{"compound": "Sn3Si5CGe7", "space_group": "Cm", "system": "neutral Ge vacancy (site 1 of 7), 48-atom host supercell, chemical potentials taken from the elemental phases", "method": "hybrid DFT (HSE06)", "remark": "doubtful: it includes the strain energy of another functional's geometry", "formation enthalpy [eV]": 1.61}
{"compound": "post-perovskite MgSiO3", "system": "Mg-site Ni, 1 of 10 replaced", "experiment": "undoped MgSiO3 (enstatite, Pbca): band gap = 8.8 eV (300 K, normal-incidence specular reflectance)", "method": "DFT (LDA)", "remark": "doubtful", "theoretical maximum bandgap in the neighbourhood of the Fermi energy [eV]": 2.537}
{"compound": "cubic TiS2", "system": "Ti-site Ir, 1 of 16 replaced", "experiment": "undoped TiS2 (C6 (CdI2 type), P-3m1): optical gap = 0.7 eV (298 K, near-stoichiometric, slightly Ti-rich)", "method": "hybrid DFT (HSE06)", "theoretical maximum bandgap in the neighbourhood of the Fermi energy [eV]": 0.608, "theoretical energy of the lowest unoccupied state relative to the highest occupied state [eV]": 0.000}
{"compound": "ZnAcAsO", "space_group": "P4/nmm", "system": "(101) slab, t_film = 11.3 Å", "method": "DFT (r2SCAN)", "surface formation energy [J/m2]": 0.82}
{"compound": "Al3Pt4La", "space_group": "R-3m", "system": "Al-site Zn (8-fold site), 1 of 21 replaced", "method": "hybrid DFT (HSE06)", "electronic density of states near the Fermi level (within about 0.4 eV) [states/eV per atom]": 0.251}
{"compound": "VMo3Se7Te", "space_group": "Cm", "system": "Se-site I (site 3 of 5), 1 of 28 replaced", "method": "r2SCAN+D3(BJ)", "electronic density of states near the Fermi level (within about 0.4 eV) [states/eV per atom]": 0.373}
{"compound": "Mg2La3In", "space_group": "P4/mmm", "method": "DFT (r2SCAN)", "formation energy from the elements [eV atom⁻¹]": -0.29}
{"compound": "AlCuRu4Mo2", "space_group": "R-3m", "method": "DFT (r2SCAN)", "electronic density of states near the Fermi level (within about 0.4 eV) [states/eV per atom]": 0.357}
{"compound": "Co2PtNiAl4", "space_group": "R-3m", "system": "neutral Co vacancy, 32-atom cell, from the pure elements", "method": "DFT (r2SCAN)", "remark": "doubtful", "formation enthalpy [eV]": 0.50}
{"compound": "Al2ScSi", "space_group": "I-4m2", "system": "neutral Sc vacancy, 36-atom host supercell, chemical potentials taken from the elemental phases", "method": "DFT (LDA)", "remark": "doubtful: it includes the strain energy of another functional's geometry", "formation enthalpy [eV]": 2.58}
{"compound": "AuKO2", "space_group": "Cmcm", "system": "neutral K vacancy, 48-atom supercell", "method": "DFT (r2SCAN)", "mean radial displacement of the defect's first coordination shell (positive outward) [Å]": 0.176, "greatest distance moved by any host atom [Å]": 0.275}
{"compound": "MoMnInScO6", "space_group": "R3", "method": "DFT (r2SCAN)", "average volume per atom [Å³/atom]": 11.9}